LAK ΔSCF on r2SCAN geometries run on underdense amorphous InGaZnO4 of density 4.75 g/cm³, metal atom (of those within 4 Å) whose 1s level changes most at an O vacancy (charge +2) (remark: not checked against measurements; a learned potential made the glass; without the cell's charged background, about 0.2 eV higher per unit of positive charge; some sites include a lasting rearrangement of the glass) finished: core-level Ga 2p binding-energy shift (relative to its element's mean in the defect-free film, mean over 8 sites where that is Ga) = 0.45 eV, core-level Ga 2p binding-energy shift (relative to its element's mean in the defect-free film, lowest of 8 sites where that is Ga) = -0.48 eV, core-level Ga 2p binding-energy shift (relative to its element's mean in the defect-free film, highest of 8 sites where that is Ga) = 1.01 eV, core-level Zn 2p binding-energy shift (relative to its element's mean in the defect-free film, mean over 10 sites where that is Zn) = 0.73 eV, core-level Zn 2p binding-energy shift (relative to its element's mean in the defect-free film, lowest of 10 sites where that is Zn) = -0.06 eV, core-level Zn 2p binding-energy shift (relative to its element's mean in the defect-free film, highest of 10 sites where that is Zn) = 1.61 eV
PBEsol ΔSCF on r2SCAN geometries run on beta-Ga2O3 [C2/m, #12], V_{O}-V_{O}, charge 0, on the O site with 3 Ga at 1.84 to 1.94 Å, atom: Ga with 3 O at 1.89 to 1.93 Å and 1 Ga at 2.49 Å, 1.6 Å from the defect (remark: such values missed their lab check, which had only other elements) finished: core-level Ga 2p binding-energy shift (relative to the same site in the perfect crystal) = -0.30 eV, core-level Ga 2p binding-energy shift (relative to the mean over Ga's sites in the perfect crystal) = -0.24 eV